Simulation summary

formula, system, functional, remark, Arrhenius activation energy referenced to the adsorbed state at 250 °C [eV], "lg(A/s⁻¹) for the forward reaction of the adsorbed reactant, T = 250 °C", "common logarithm of the forward reaction rate coefficient (per second, from the adsorbed state) at 250 °C", log10 of the rate constant of the reverse reaction in s⁻¹ at 250 °C, activation energy from the local Arrhenius slope for gaseous product desorption at 250 °C [eV], "base-10 logarithm of the Arrhenius A factor for release of the gaseous product from the surface, in s⁻¹, at 250 °C"
amorphous SiO2 with 4.1 OH per nm², "reaction O-H* + Ru(EtCp)2 → O-Ru(EtCp)* + EtCpH (Ru(EtCp)2 = bis(ethylcyclopentadienyl)ruthenium) at a full inhibitor layer of tris(dimethylamino)(methyl)silane (bound by SiMe(NMe2)3 + H* → SiC5H15N2* + C2H7N; 1.4 per nm²), less one molecule per cell,, 1.45 nm² cell, gas at 10 Pa", transition-state theory on r²SCAN+rVV10, not checked against measurements; one patch of a glass that a learned potential made; the slab has a lower form; with estimated vibrations, 1.97, 12.7, -6.2, 1.2, 1.95, 16.1